LDA gives the (110) face of Cs3IrH6 (#225) (thickness t = 6.3 Å) an E_vac − E_CBM of 1.49 eV. HISS gives the (11-20) face of 2H-YCuO2 (#194) (thickness t = 7.0 Å) an E_vac − E_CBM of 1.38 eV. r2SCAN+D3(BJ) predicts that a 2D form of boron monoselenide (BSe) (#160) (4-layer) (remark: doubtful) has an E_vac − E_CBM of 3.09 eV. SCAN predicts that the (11-20) surface of LaLuO3 (P3m1) (5.6 Å film) has an E_vac − E_CBM of 1.23 eV. HSE06 gives the (100) surface of RbAgO2 (Cmcm) (9.3 Å film) an E_vac − E_CBM of 2.38 eV. TASK gives the (001) face of YScN2 (#141) (thickness t = 9.3 Å) an E_vac − E_CBM of 1.78 eV. HISS+SOC predicts that the (100) face of LiMgCl2Br (#11) (thickness t = 12.5 Å) has an E_vac − E_CBM of 2.00 eV. LDA predicts that a (100) film of CaAl2Se4 (about 7 Å thick (on the ordered crystal's own axes), with S for the outermost Se) has an E_vac − E_CBM of 3.47 eV. PBEsol predicts that the (100) face of RbNa2TaSe4 (#121) (thickness t = 11.3 Å) has an E_vac − E_CBM of 3.87 eV. PBEsol+D3(BJ) gives the (100) face of Pb2AuI7 (#2) (thickness t = 17.3 Å) an E_vac − E_CBM of 4.81 eV. HSE12s predicts that the (010) face of scandium orthoaluminate (ScAlO3) (#11) (thickness t = 9.7 Å) has an E_vac − E_CBM of 1.44 eV. PBEsol predicts that the (100) face of tetragonal thallium monosulfide (#140) (thickness t = 3.8 Å) has an E_vac − E_CBM of 4.46 eV. HISS gives a 2D form of HfSnPtS6 (#149) (1 layer thick) an E_vac − E_CBM of 4.68 eV. LDA predicts that the (110) face of SrAuBi (#216) (thickness t = 12.5 Å) has an E_vac − E_CBM of 3.42 eV. r2SCAN+D3(BJ) gives a sheet of AsP3 (Cm) (1 layer) (remark: doubtful) an E_vac − E_CBM of 4.24 eV. vdW-DF-cx gives a 2D form of PbFI (#129) (1 layer thick) an E_vac − E_CBM of 4.42 eV. HSE06 predicts that the (110) face of Lu2Zr2O7 (#12) (thickness t = 10.9 Å) has an E_vac − E_CBM of 2.53 eV. HSE06 gives the (010) surface of Cu2SnS3 (Imm2) (5.7 Å film) an E_vac − E_CBM of 4.39 eV. BLYP+D3 gives the (10-10) face of CdZn2S3 (#157) (thickness t = 17.5 Å) an E_vac − E_CBM of 3.38 eV. rMS-RPBEl predicts that the (010) face of BaCaSi (#62) (thickness t = 12.5 Å) has an E_vac − E_CBM of 2.12 eV. HSE06 gives a 2D form of Cu2CrS4 (#111) (2-layer) (remark: doubtful: the run may have ended in a false, metastable or unconverged electronic or spin state) an E_vac − E_CBM of 4.84 eV. r2SCAN+D3(BJ)-ATM predicts that the (010) face of Ga2Ti2O7 (#14) (thickness t = 4.9 Å) has an E_vac − E_CBM of 4.08 eV. PBEsol predicts that a 2D form of Sc2BiSbTe6 (remark: doubtful) has an E_vac − E_CBM of 4.58 eV. vdW-DF-cx gives a 2D form of Bi2O2ClBr (#99) (2-layer) an E_vac − E_CBM of 4.96 eV. PBEsol+D3(BJ) predicts that a 2D form of Sb2STe2 (remark: doubtful) has an E_vac − E_CBM of 4.53 eV. EV93 predicts that the (110) face of Bi2Ge2O7 (#12) (thickness t = 11.3 Å) has an E_vac − E_CBM of 2.99 eV. PBEsol predicts that the (001) face of IrPTe (#61) (thickness t = 18.3 Å) has an E_vac − E_CBM of 4.40 eV. r²SCAN predicts that the (10-11) face of InCrO3 (#148) (thickness t = 8.6 Å) has an E_vac − E_CBM of 4.63 eV. PBEsol gives the (110) face of CaZnTeO5 (#15) (thickness t = 10.1 Å) an E_vac − E_CBM of 4.23 eV. LDA gives the neutral S vacancy (site 4 of 4) in a sheet of Hf3PtS8 (36-atom supercell) (remark: doubtful) an E_vac − E_CBM of 5.17 eV. r2SCAN+rVV10 gives the (100) face of Cu2GeS2Te (#44) (thickness t = 7.8 Å) an E_vac − E_CBM of 4.67 eV. N12 predicts that a 2D form of PbCdBr2I2 (#12) (1 layer thick) has an E_vac − E_CBM of 3.56 eV.